LiLu2ZnIn2 (P-6m2) by DFT-PBE => cell volume per atom 22.2 A^3/atom
In₃GaN₄ (Cm, no. 8) by DFT-PBE => mean N-site bond distance (CN = 4) 2.135 Å